Relaxed structures from a DFT study of In on Si's site at the Si core of the Frank partial of vacancy type in SiC (P63mc)

They can include metastable forms and reference structures, such as a clean host or a free molecule. Learned potentials proposed many of the starting structures, and made any amorphous part.

The defect in the dipole's cell (C360InSi359, charge -1), relaxed in r2SCAN:
720
Lattice="15.9459 -19.0004 0.0069 16.0182 19.0004 0.1043 0 0 12.3107" pbc="T T T"
Si 19.471 -8.436 0.049
C 21.248 -9.003 0.052
C 14.195 -6.483 0.05
C 19.474 -6.549 0.073
Si 15.981 -5.927 0.069
Si 21.23 -5.87 0.076
C 16.029 -4.058 0.106
C 21.239 -4.004 0.096
C 10.71 -3.704 0.068
Si 17.793 -3.438 0.112
Si 12.55 -3.334 0.104
C 8.989 2.861 0.12
Si 21.251 3.991 0.148
C 10.689 5.599 0.117
Si 7.116 5.742 0.067
C 16.012 5.926 0.124
C 21.277 5.853 0.107
Si 12.458 6.371 0.12
Si 17.772 6.57 0.116
C 7.124 7.647 0.065
C 12.469 8.246 0.098
C 17.77 8.461 0.091
Si 10.66 8.676 0.087
Si 15.992 9.076 0.091
C 10.66 10.553 0.066
C 17.875 -1.565 0.152
C 12.693 -1.51 0.188
Si 10.982 -0.871 0.237
Si 16.136 -0.935 0.163
Si 21.366 -0.916 0.153
C 16.128 0.929 0.195
Si 14.392 1.549 0.209
Si 19.544 1.549 0.225
C 14.296 3.407 0.164
C 19.495 3.421 0.158
Si 10.735 3.742 0.155
Si 16.035 4.054 0.155
C 11.045 0.917 0.296
C 21.279 0.915 0.308
Si 9.224 1.022 0.399
Si 6.352 0.231 1.223
C 4.492 -0.356 1.343
C 25.26 0.468 1.344
C 8 -3.314 1.405
C 2.632 -2.902 1.443
Si 4.455 -2.306 1.416
Si 0.779 0.322 1.421
C 16.782 -16.748 1.467
C 18.617 -14.198 1.519
C 13.235 -14.016 1.5
Si 15.034 -13.476 1.512
Si 20.405 -13.52 1.548
C 15.043 -11.559 1.542
C 9.729 -11.086 1.517
Si 13.286 -10.813 1.536
C 7.945 -8.381 1.5
Si 11.514 -8.14 1.538
C 6.166 -5.671 1.475
Si 7.97 -5.22 1.461
Si 24.242 -1.114 1.539
C 30.885 -0.302 1.53
Si 27.191 0.613 1.477
C 6.348 2.284 1.479
Si 2.661 2.878 1.468
C 20.399 -11.591 1.575
Si 18.607 -10.995 1.562
C 18.596 -9.096 1.582
C 13.266 -8.922 1.555
C 23.918 -8.761 1.604
Si 16.829 -8.454 1.578
Si 22.114 -8.313 1.598
C 16.841 -6.566 1.605
C 22.105 -6.448 1.614
C 11.52 -6.259 1.556
Si 18.607 -5.937 1.615
Si 13.339 -5.828 1.592
Si 23.853 -5.722 1.603
C 18.64 -4.064 1.645
C 13.398 -3.98 1.639
C 23.794 -3.907 1.618
Si 20.392 -3.407 1.645
Si 9.817 -3.009 1.61
Si 25.455 -3.024 1.596
C 27.358 2.58 1.576
Si 29.19 3.05 1.574
Si 8.037 3.304 1.633
Si 23.879 3.805 1.577
C 8.028 5.213 1.619
C 23.932 5.654 1.588
Si 25.753 6.017 1.601
Si 9.777 6.092 1.647
Si 20.416 6.509 1.643
C 9.796 7.973 1.629
Si 7.98 8.366 1.608
C 15.126 8.416 1.635
C 20.419 8.392 1.621
Si 23.993 8.73 1.608
Si 13.331 8.937 1.632
Si 18.656 9.077 1.625
C 13.324 10.83 1.61
C 18.644 10.974 1.606
Si 11.514 11.291 1.604
Si 22.202 11.419 1.601
Si 16.858 11.631 1.604
C 11.501 13.195 1.592
C 16.845 13.551 1.583
Si 13.236 14.08 1.602
Si 18.638 14.174 1.575
Si 14.977 16.734 1.574
Si 15.182 -3.416 1.651
C 29.212 -3.018 1.72
C 15.279 -1.553 1.699
C 20.492 -1.545 1.685
Si 13.552 -0.915 1.725
Si 18.735 -0.938 1.695
Si 16.962 1.561 1.734
C 11.681 3.318 1.706
C 16.898 3.436 1.697
C 22.094 3.362 1.691
Si 13.412 3.987 1.698
Si 18.644 4.054 1.692
C 13.373 5.836 1.664
C 18.643 5.93 1.658
Si 15.127 6.533 1.659
C 9.952 -1.179 1.805
C 13.571 0.925 1.758
C 18.698 0.927 1.754
Si 11.83 1.505 1.809
Si 22.172 1.515 1.887
C 8.766 -0.068 2.046
C 7.283 -0.557 2.609
Si 24.48 1.278 2.831
Si 7.181 -2.508 2.899
Si 3.562 0.305 2.915
C 14.039 -16.682 3.001
Si 15.87 -16.095 3.01
C 15.913 -14.166 3.046
Si 12.381 -13.284 3.044
Si 8.847 -7.843 3.039
C 8.834 -5.945 3.018
Si 5.313 -4.945 3.006
C 5.349 -3.002 2.966
C 1.719 -0.324 2.951
C 28.063 -0.253 3.028
C 3.585 2.238 2.998
Si 5.402 2.907 3.026
Si 17.711 -13.554 3.061
C 17.716 -11.635 3.093
C 12.383 -11.371 3.07
Si 15.942 -10.965 3.087
Si 21.262 -10.889 3.123
Si 10.636 -10.56 3.06
C 15.935 -9.069 3.109
C 21.248 -9.002 3.132
C 10.601 -8.669 3.07
Si 14.178 -8.361 3.101
Si 19.471 -8.436 3.128
Si 24.797 -8.048 3.141
C 14.195 -6.484 3.128
C 24.795 -6.18 3.139
Si 15.981 -5.927 3.147
Si 10.661 -5.567 3.095
Si 26.525 -5.281 3.131
C 10.71 -3.704 3.145
C 26.486 -3.357 3.125
Si 22.97 -3.322 3.146
Si 28.182 -2.372 3.114
C 23.154 -1.423 3.112
Si 29.955 0.356 3.065
C 24.698 3.101 3.095
Si 26.542 3.352 3.116
C 5.382 4.869 3.08
C 26.598 5.27 3.139
Si 7.116 5.742 3.145
Si 23.074 6.334 3.139
C 7.124 7.647 3.144
C 23.077 8.209 3.145
C 10.662 10.553 3.145
C 21.305 10.849 3.143
C 15.981 10.97 3.148
Si 14.18 11.539 3.149
Si 19.539 11.587 3.141
C 14.162 13.46 3.139
C 19.532 13.507 3.119
Si 15.933 14.183 3.123
C 15.935 16.115 3.11
Si 17.736 16.748 3.09
C 19.474 -6.549 3.152
Si 21.229 -5.869 3.155
C 16.028 -4.058 3.184
C 21.233 -4.003 3.181
Si 17.792 -3.437 3.19
Si 12.549 -3.334 3.182
C 17.874 -1.565 3.23
Si 16.136 -0.935 3.24
Si 21.362 -0.914 3.231
C 8.989 2.861 3.198
C 14.296 3.407 3.242
C 19.494 3.421 3.235
Si 10.735 3.742 3.233
Si 21.251 3.991 3.225
Si 16.035 4.054 3.232
C 10.689 5.599 3.195
C 16.012 5.926 3.202
C 21.276 5.853 3.184
Si 12.458 6.37 3.198
Si 17.772 6.569 3.194
C 12.468 8.245 3.175
C 17.771 8.459 3.169
Si 10.659 8.675 3.165
Si 21.321 8.959 3.156
Si 15.994 9.073 3.169
C 12.693 -1.51 3.266
Si 10.982 -0.871 3.314
C 16.128 0.929 3.273
Si 14.392 1.549 3.287
Si 19.543 1.55 3.302
C 11.045 0.917 3.373
C 21.277 0.916 3.385
Si 9.224 1.022 3.477
Si 6.353 0.232 4.3
C 4.493 -0.356 4.42
C 25.258 0.461 4.421
C 16.78 -16.752 4.544
Si 7.971 -5.22 4.538
C 8.001 -3.314 4.483
C 2.641 -2.902 4.524
Si 4.461 -2.306 4.496
Si 0.784 0.321 4.499
Si 27.189 0.532 4.547
Si 2.66 2.877 4.545
C 18.615 -14.2 4.597
C 13.231 -14.029 4.576
Si 15.03 -13.484 4.589
Si 20.404 -13.52 4.625
C 15.04 -11.564 4.62
C 9.729 -11.087 4.596
Si 18.606 -10.996 4.64
Si 13.285 -10.815 4.614
C 13.265 -8.923 4.632
C 7.946 -8.381 4.578
Si 11.514 -8.14 4.616
C 11.52 -6.259 4.634
C 6.168 -5.672 4.553
Si 24.232 -1.109 4.615
C 30.891 -0.307 4.611
C 6.348 2.284 4.557
C 27.362 2.532 4.638
Si 29.185 3.03 4.649
Si 14.974 16.747 4.632
C 20.398 -11.591 4.653
C 18.595 -9.097 4.66
C 23.922 -8.755 4.68
Si 16.829 -8.455 4.655
Si 22.117 -8.309 4.674
C 16.841 -6.566 4.683
C 22.114 -6.442 4.689
Si 18.607 -5.937 4.694
Si 13.339 -5.828 4.669
Si 23.864 -5.716 4.678
C 18.638 -4.064 4.724
C 13.397 -3.98 4.717
C 23.836 -3.896 4.678
Si 15.181 -3.416 4.728
Si 20.388 -3.405 4.725
Si 9.818 -3.009 4.687
Si 25.497 -2.987 4.666
C 29.11 -2.943 4.67
Si 8.038 3.304 4.71
Si 23.878 3.804 4.654
C 8.028 5.213 4.697
C 23.932 5.653 4.666
C 13.373 5.836 4.742
C 18.642 5.93 4.737
Si 25.752 6.016 4.679
Si 9.776 6.092 4.725
Si 15.127 6.532 4.737
Si 20.416 6.509 4.721
C 9.795 7.974 4.707
Si 7.98 8.369 4.684
C 15.125 8.416 4.713
C 20.419 8.392 4.699
Si 23.993 8.73 4.685
Si 13.329 8.933 4.71
Si 18.656 9.076 4.703
C 13.32 10.827 4.688
C 18.645 10.973 4.684
Si 11.512 11.29 4.68
Si 22.203 11.419 4.679
Si 16.86 11.629 4.682
C 11.497 13.202 4.669
C 16.85 13.549 4.663
Si 13.223 14.076 4.661
Si 18.643 14.173 4.654
C 15.279 -1.553 4.777
C 20.49 -1.544 4.764
Si 13.552 -0.915 4.803
Si 18.734 -0.937 4.774
C 13.57 0.926 4.836
C 18.698 0.927 4.832
Si 16.962 1.561 4.812
C 11.681 3.318 4.784
C 16.898 3.437 4.775
C 22.093 3.362 4.769
Si 13.412 3.986 4.775
Si 18.644 4.054 4.77
C 9.952 -1.179 4.883
Si 11.83 1.504 4.887
Si 22.172 1.515 4.962
C 8.766 -0.068 5.123
C 7.284 -0.557 5.687
Si 24.482 1.276 5.908
C 5.354 -3.002 6.044
Si 7.183 -2.508 5.977
C 1.718 -0.325 6.029
Si 3.563 0.304 5.993
C 14.038 -16.688 6.08
Si 15.869 -16.098 6.089
C 15.911 -14.17 6.123
Si 17.71 -13.556 6.139
Si 12.38 -13.29 6.12
C 12.382 -11.375 6.147
Si 10.636 -10.559 6.137
C 10.601 -8.669 6.148
Si 8.847 -7.843 6.117
C 8.834 -5.945 6.096
Si 5.316 -4.945 6.084
C 28.058 -0.267 6.114
Si 29.957 0.352 6.147
C 3.585 2.237 6.076
Si 5.402 2.906 6.104
C 17.715 -11.636 6.171
Si 15.941 -10.966 6.164
Si 21.263 -10.888 6.2
C 15.934 -9.071 6.186
C 21.249 -9 6.208
Si 14.178 -8.361 6.178
Si 19.472 -8.435 6.205
Si 24.798 -8.046 6.219
C 14.194 -6.484 6.206
C 19.477 -6.548 6.228
C 24.797 -6.176 6.217
Si 15.98 -5.927 6.224
Si 21.234 -5.867 6.231
Si 10.662 -5.567 6.172
Si 26.523 -5.275 6.213
C 10.71 -3.704 6.223
Si 22.989 -3.32 6.215
C 26.487 -3.346 6.207
Si 28.159 -2.345 6.178
C 23.157 -1.423 6.189
C 24.698 3.097 6.171
Si 26.544 3.332 6.186
C 5.381 4.869 6.157
C 26.599 5.258 6.211
Si 7.116 5.742 6.222
Si 23.073 6.334 6.216
C 7.124 7.649 6.22
C 23.076 8.209 6.222
C 17.77 8.46 6.247
Si 10.659 8.675 6.243
Si 21.322 8.959 6.233
Si 15.992 9.074 6.247
C 10.662 10.554 6.221
C 21.306 10.849 6.221
C 15.977 10.974 6.225
Si 14.176 11.544 6.221
Si 19.54 11.587 6.219
C 14.153 13.481 6.201
C 19.535 13.506 6.196
Si 15.932 14.182 6.195
C 15.91 16.113 6.172
Si 17.731 16.748 6.16
C 16.026 -4.057 6.261
C 21.247 -4.001 6.251
Si 17.789 -3.437 6.267
Si 12.549 -3.334 6.26
C 17.873 -1.564 6.308
C 12.693 -1.51 6.343
Si 16.135 -0.935 6.318
Si 21.363 -0.915 6.308
C 8.989 2.861 6.275
C 14.296 3.407 6.319
C 19.494 3.421 6.313
Si 10.735 3.742 6.311
Si 21.25 3.991 6.303
Si 16.034 4.054 6.31
C 10.689 5.598 6.272
C 16.012 5.926 6.28
C 21.276 5.853 6.262
Si 12.458 6.369 6.276
Si 17.772 6.569 6.272
C 12.467 8.244 6.253
Si 10.982 -0.871 6.392
C 16.128 0.929 6.351
Si 14.392 1.549 6.365
Si 19.544 1.55 6.38
C 11.045 0.917 6.451
C 21.28 0.916 6.463
Si 9.224 1.022 6.554
Si 6.353 0.232 7.378
C 4.493 -0.356 7.498
C 25.258 0.462 7.5
C 16.78 -16.752 7.622
C 6.168 -5.671 7.631
Si 7.971 -5.22 7.617
C 8.001 -3.314 7.561
C 2.641 -2.902 7.593
Si 4.461 -2.306 7.569
Si 0.785 0.321 7.578
Si 27.19 0.532 7.635
C 6.348 2.284 7.634
Si 2.661 2.877 7.623
C 18.616 -14.2 7.674
C 13.231 -14.028 7.654
Si 15.03 -13.484 7.667
Si 20.404 -13.52 7.702
C 15.04 -11.564 7.697
C 20.398 -11.591 7.729
C 9.728 -11.086 7.671
Si 18.606 -10.996 7.716
Si 13.285 -10.815 7.69
C 18.595 -9.097 7.736
C 13.266 -8.923 7.709
Si 16.829 -8.454 7.732
C 7.946 -8.38 7.655
Si 11.514 -8.14 7.693
C 11.52 -6.259 7.712
Si 13.339 -5.828 7.747
C 29.11 -2.942 7.696
Si 24.233 -1.108 7.696
C 30.892 -0.307 7.689
C 27.363 2.534 7.713
Si 29.185 3.031 7.728
Si 23.878 3.805 7.73
C 23.931 5.654 7.741
C 11.497 13.203 7.744
C 16.85 13.549 7.735
Si 13.223 14.077 7.734
Si 18.643 14.173 7.729
Si 14.974 16.748 7.706
C 23.922 -8.754 7.756
Si 22.117 -8.309 7.752
C 16.841 -6.566 7.759
C 22.114 -6.442 7.766
Si 18.607 -5.936 7.769
Si 23.865 -5.715 7.758
C 18.638 -4.064 7.797
C 13.397 -3.98 7.795
C 23.837 -3.895 7.753
Si 15.181 -3.416 7.806
Si 20.388 -3.405 7.795
Si 9.818 -3.009 7.766
Si 25.497 -2.986 7.754
C 20.491 -1.544 7.84
Si 8.038 3.304 7.788
C 22.093 3.362 7.846
Si 18.644 4.054 7.847
C 8.028 5.213 7.774
C 13.373 5.836 7.819
C 18.642 5.93 7.814
Si 25.752 6.017 7.752
Si 9.776 6.092 7.803
Si 15.127 6.532 7.815
Si 20.416 6.509 7.799
C 9.795 7.974 7.784
Si 7.98 8.369 7.761
C 15.125 8.416 7.79
C 20.419 8.392 7.776
Si 23.993 8.73 7.762
Si 13.329 8.934 7.786
Si 18.656 9.076 7.781
C 13.32 10.827 7.761
C 18.645 10.974 7.761
Si 11.512 11.291 7.758
Si 22.203 11.419 7.757
Si 16.86 11.629 7.759
C 15.279 -1.553 7.855
Si 13.552 -0.915 7.881
Si 18.734 -0.937 7.851
C 13.57 0.926 7.914
C 18.699 0.928 7.909
Si 16.962 1.561 7.889
C 11.681 3.318 7.862
C 16.898 3.437 7.852
Si 13.412 3.986 7.853
C 9.952 -1.179 7.96
Si 11.83 1.504 7.965
Si 22.173 1.516 8.041
C 8.766 -0.069 8.201
C 7.283 -0.558 8.765
Si 24.484 1.281 8.986
C 5.349 -3.002 9.122
Si 7.181 -2.508 9.055
C 1.72 -0.324 9.106
Si 3.562 0.305 9.071
C 14.04 -16.681 9.158
Si 15.871 -16.095 9.168
C 15.913 -14.166 9.201
Si 17.711 -13.554 9.217
Si 12.381 -13.283 9.196
C 17.716 -11.634 9.248
C 12.383 -11.37 9.224
Si 15.942 -10.964 9.241
Si 10.636 -10.559 9.213
C 10.601 -8.669 9.225
Si 8.847 -7.843 9.195
C 8.834 -5.945 9.174
Si 5.313 -4.945 9.162
Si 28.182 -2.369 9.243
C 28.062 -0.252 9.198
Si 29.956 0.356 9.228
C 3.586 2.238 9.153
Si 5.402 2.907 9.181
C 24.699 3.104 9.246
C 5.382 4.869 9.234
C 15.935 16.115 9.234
Si 17.737 16.748 9.23
Si 21.262 -10.889 9.276
C 15.935 -9.069 9.263
C 21.248 -9.002 9.284
Si 14.178 -8.361 9.255
Si 19.471 -8.436 9.281
Si 24.797 -8.048 9.297
C 14.195 -6.484 9.283
C 19.475 -6.549 9.304
C 24.795 -6.18 9.295
Si 15.981 -5.927 9.302
Si 21.23 -5.869 9.307
Si 10.661 -5.567 9.25
Si 26.525 -5.28 9.295
C 16.028 -4.058 9.339
C 21.234 -4.003 9.322
C 10.71 -3.704 9.301
Si 17.792 -3.437 9.344
C 26.487 -3.356 9.289
Si 12.549 -3.334 9.338
Si 22.972 -3.322 9.284
C 23.156 -1.422 9.266
Si 26.542 3.357 9.255
C 26.598 5.273 9.282
Si 7.116 5.742 9.299
C 21.276 5.853 9.34
Si 23.074 6.334 9.293
Si 17.772 6.569 9.349
C 7.124 7.647 9.297
C 12.468 8.246 9.331
C 23.077 8.21 9.3
C 17.771 8.459 9.324
Si 10.659 8.676 9.321
Si 21.321 8.959 9.311
Si 15.994 9.073 9.324
C 10.662 10.553 9.298
C 21.305 10.849 9.298
C 15.981 10.97 9.301
Si 14.18 11.54 9.292
Si 19.539 11.587 9.296
C 14.162 13.461 9.263
C 19.532 13.507 9.274
Si 15.933 14.183 9.267
C 17.875 -1.564 9.385
C 12.693 -1.51 9.421
Si 16.136 -0.935 9.396
Si 21.363 -0.914 9.386
C 16.128 0.929 9.428
Si 14.392 1.549 9.442
C 8.989 2.861 9.353
C 14.296 3.407 9.397
C 19.495 3.421 9.391
Si 10.735 3.742 9.388
Si 21.251 3.991 9.381
Si 16.035 4.054 9.388
C 10.689 5.599 9.35
C 16.012 5.926 9.358
Si 12.458 6.37 9.353
Si 10.982 -0.871 9.47
C 11.045 0.917 9.529
C 21.28 0.917 9.541
Si 19.544 1.55 9.458
Si 9.224 1.022 9.632
Si 6.352 0.231 10.456
C 8 -3.314 10.639
C 29.211 -3.012 10.647
Si 4.455 -2.306 10.649
C 4.492 -0.356 10.576
C 25.262 0.472 10.576
C 16.783 -16.748 10.7
C 13.235 -14.014 10.73
Si 15.034 -13.476 10.745
C 9.729 -11.085 10.749
C 7.945 -8.38 10.733
C 6.166 -5.671 10.709
Si 7.97 -5.22 10.694
C 2.632 -2.901 10.675
Si 0.78 0.322 10.656
Si 27.196 0.616 10.7
C 6.348 2.284 10.712
Si 2.661 2.878 10.7
C 18.617 -14.198 10.752
Si 20.405 -13.52 10.78
C 15.043 -11.559 10.775
C 20.399 -11.59 10.807
Si 18.607 -10.994 10.794
Si 13.286 -10.813 10.768
C 18.596 -9.096 10.813
C 13.266 -8.922 10.787
C 23.919 -8.761 10.832
Si 16.829 -8.454 10.81
Si 22.114 -8.313 10.828
Si 11.514 -8.14 10.771
C 16.841 -6.565 10.837
C 22.105 -6.448 10.842
C 11.52 -6.259 10.789
Si 18.607 -5.937 10.847
Si 13.339 -5.828 10.825
Si 23.853 -5.722 10.833
C 23.795 -3.907 10.813
Si 9.817 -3.009 10.843
Si 25.457 -3.024 10.826
Si 24.244 -1.112 10.771
C 30.888 -0.302 10.768
C 27.359 2.586 10.773
Si 29.19 3.053 10.803
Si 23.879 3.806 10.808
C 23.932 5.654 10.82
Si 25.752 6.018 10.83
Si 7.98 8.366 10.838
Si 23.993 8.73 10.84
C 13.323 10.83 10.84
C 18.644 10.974 10.839
Si 11.515 11.292 10.834
Si 22.202 11.419 10.835
Si 16.858 11.631 10.836
C 11.501 13.197 10.821
C 16.845 13.551 10.814
Si 13.235 14.085 10.794
Si 18.638 14.174 10.808
Si 14.979 16.735 10.763
C 18.64 -4.064 10.876
C 13.398 -3.98 10.872
Si 15.182 -3.416 10.884
Si 20.392 -3.407 10.875
C 15.279 -1.553 10.932
C 20.493 -1.545 10.918
Si 18.736 -0.938 10.929
Si 8.037 3.304 10.865
C 11.681 3.318 10.939
C 16.898 3.436 10.93
C 22.094 3.362 10.924
Si 13.412 3.987 10.931
Si 18.644 4.054 10.925
C 8.028 5.213 10.851
C 13.373 5.836 10.897
C 18.643 5.93 10.892
Si 9.777 6.092 10.88
Si 15.127 6.533 10.892
Si 20.416 6.51 10.877
C 9.795 7.974 10.862
C 15.125 8.416 10.868
C 20.419 8.392 10.854
Si 13.331 8.937 10.865
Si 18.656 9.077 10.858
C 9.952 -1.179 11.038
Si 13.552 -0.915 10.958
C 13.57 0.925 10.991
C 18.699 0.927 10.987
Si 11.83 1.505 11.042
Si 16.963 1.561 10.967
Si 22.173 1.515 11.121
C 8.766 -0.069 11.279
C 7.283 -0.557 11.842
Si 7.18 -2.508 12.132
Si 3.56 0.304 12.149
Si 24.482 1.28 12.064
C 14.061 -16.642 12.235
Si 15.88 -16.077 12.245
Si 5.312 -4.945 12.239
C 5.348 -3.002 12.199
C 1.716 -0.324 12.184
C 3.585 2.238 12.231
C 15.921 -14.154 12.279
Si 17.716 -13.548 12.295
Si 12.383 -13.281 12.275
C 17.719 -11.63 12.326
C 12.384 -11.369 12.303
Si 15.944 -10.963 12.32
Si 10.636 -10.559 12.292
C 15.935 -9.068 12.342
C 10.6 -8.669 12.303
Si 14.178 -8.36 12.334
Si 8.847 -7.843 12.272
C 8.834 -5.944 12.251
Si 10.661 -5.567 12.328
In 28.093 -2.209 12.337
C 23.159 -1.425 12.344
C 28.075 0.023 12.258
Si 29.959 0.415 12.299
Si 5.401 2.907 12.259
C 24.7 3.103 12.326
Si 26.543 3.355 12.34
C 5.381 4.869 12.312
C 15.906 16.113 12.328
Si 17.722 16.748 12.316
Si 21.263 -10.889 12.355
Si 24.789 -8.058 12.375
C 24.776 -6.202 12.373
Si 26.496 -5.311 12.369
C 26.303 -3.479 12.366
Si 22.981 -3.325 12.37
C 26.599 5.272 12.366
Si 23.075 6.334 12.371
C 23.077 8.21 12.378
Si 21.321 8.959 12.389
C 21.305 10.849 12.376
C 15.976 10.976 12.38
Si 14.175 11.552 12.375
Si 19.538 11.588 12.374
C 14.151 13.486 12.355
C 19.53 13.507 12.352
Si 15.926 14.187 12.35
